DFT results

* DB_As (back bonds to 2 Ga + 1 Al) near the Al2O3/GaAs interface on the As-terminated (001) face of GaAs, 1.0 Å into the GaAs from interface 2, the lower As-terminated (001) face of GaAs against Al2O3, total charge +1, reaction: among the atoms of As-H, a step that breaks As-H and forms As-H and As-As: HISS (remark: one path at one site in one model; not checked against measurements) energy of the initial state relative to the neutral passivated site alone and a hole at the valence edge of GaAs -0.30 eV